First-principles data

NaSeBr4 (space group P-1) was studied in hybrid DFT (HSE06), where its calculated smallest direct gap equals 1.09 eV.
RbHgI (space group P4/nmm) was studied in hybrid DFT (HSE06), where its calculated smallest direct gap equals 2.75 eV, its calculated fundamental gap including spin–orbit effects equals 1.76 eV and its calculated direct gap Eg,dir with spin-orbit coupling included equals 2.68 eV.
K5AuO2Te (space group P4/mmm) was studied in hybrid DFT (HSE06), where its calculated smallest direct gap equals 2.60 eV, its calculated fundamental gap including spin–orbit effects equals 2.27 eV and its calculated direct gap Eg,dir with spin-orbit coupling included equals 2.52 eV.
SrPbBr4 (space group C2/m) was studied in hybrid DFT (HSE06), where its calculated smallest direct gap equals 4.03 eV, its calculated fundamental gap including spin–orbit effects equals 3.40 eV and its calculated direct gap Eg,dir with spin-orbit coupling included equals 3.48 eV.